First-principles data

With PBEsol on r²SCAN+rVV10 geometries, we obtain for the short-circuited Mo(110)/Pca2_1-Hf₀.₅Zr₀.₅O₂(001)/Mo(110) heterostructure (8 cation planes thick, ordered alloy, bcc Mo strained to fit the film, abrupt single-domain model, polarization counted from cubic fluorite, with Nb in place of the metal of the electrode's first plane at its top interface, polarized away from the top interface) (remark: not checked against measurements) a shift of the electron Schottky barrier at the upper interface relative to the unmodified interface of -0.48 eV.